Computed values

| Compound | Space group | System | Method | Result |
|---|---|---|---|---|
| NbNi2Al5 | C2/m | Co substituting for Ni, 1 in 8 | optB86b-vdW | density of states within about 0.4 eV of the Fermi energy 0.318 states/eV per atom |
| CuEuOSe | P4/nmm, no. 129 | - | PBEsol | density of states within about 0.4 eV of the Fermi energy 1.571 states/eV per atom; degree of spin polarisation around E$_F$ 86.18 %; largest local magnetic moment (spin contribution) 6.098 Bohr magnetons |
| TiMo3S6Se2 | Pmm2 | neutral Mo-on-Ti antisite, 48-atom cell | rVV10 | density of states within about 0.4 eV of the Fermi energy 0.311 states/eV per atom |
| Ag3Cu2Al3 | P3m1 | - | LDA | density of states within about 0.4 eV of the Fermi energy 0.310 states/eV per atom |
| W$_2$NbTaSe$_8$ | P3m1, no. 156 | Mo on the W site (site 2 of 2), 1 in 8 | rVV10 | density of states within about 0.4 eV of the Fermi energy 0.404 states/eV per atom |
| V2TiMoS8 | Pmm2 | Cd substituting for V (site 2 of 2), 1 in 4 | rVV10 | density of states within about 0.4 eV of the Fermi energy 0.577 states/eV per atom; degree of spin polarisation around E$_F$ 22.53 %; total spin moment per cell 4.234 Bohr magnetons; largest local magnetic moment (spin contribution) 0.887 Bohr magnetons |
| W$_3$NbS$_6$Se$_2$ | Imm2, no. 44 | neutral S monovacancy (next to 1 Nb and 2 W), 24-atom cell | HSE06+D3(BJ) | density of states within about 0.4 eV of the Fermi energy 0.188 states/eV per atom |
| ZnRh$_5$Mg$_2$B$_2$ | P4/mbm, no. 127 | Ag on the Mg site, 1 in 8 | r²SCAN+SOC | density of states within about 0.4 eV of the Fermi energy 0.336 states/eV per atom |
| In$_2$Zn$_2$Sc$_2$YLa | P$\bar{4}$m2, no. 115 | - | PBEsol+SOC | density of states within about 0.4 eV of the Fermi energy 0.821 states/eV per atom |
| Ir$_6$ZrHfGe$_8$ | Cm, no. 8 | - | vdW-DF2 | density of states within about 0.4 eV of the Fermi energy 0.477 states/eV per atom |
| Al$_6$Pd$_4$Ca | P$\bar{6}$m2, no. 187 | - | r²SCAN+rVV10 | density of states within about 0.4 eV of the Fermi energy 0.327 states/eV per atom |
| In$_3$Pd$_2$ | P$\bar{3}$m1, no. 164 | - | r²SCAN | density of states within about 0.4 eV of the Fermi energy 0.256 states/eV per atom |
| Zr$_3$Se$_2$Te$_4$ | P$\bar{3}$m1, no. 164 | neutral Zr monovacancy (next to 6 Se), 36-atom cell | SG4 | density of states within about 0.4 eV of the Fermi energy 0.452 states/eV per atom |
| Hf5MoSi4 | P4/m | - | r²SCAN | density of states within about 0.4 eV of the Fermi energy 0.430 states/eV per atom |
| Ta2Ti5WMo4 | I4/mmm | - | r²SCAN | density of states within about 0.4 eV of the Fermi energy 1.306 states/eV per atom |
| LaAuCu2 | Cmcm | - | PBEsol | density of states within about 0.4 eV of the Fermi energy 0.536 states/eV per atom |